Simulation summary

* step (CH3)3CNH2* → CH3C(CH2)(CH3)NH2* + H* on DMBD-precovered Ru(0001) (1.3 DMBD/nm²), 1.59 nm² cell, dmbd: 2,3-dimethylbutadiene: r²SCAN+rVV10//rev-vdW-DF2 (remark: the same calculation in rev-vdW-DF2 missed its lab check on clean surfaces' barriers; the clean surface's cell may differ in width) change in apparent activation energy relative to the clean surface, both measured from the gas phase 0.30 eV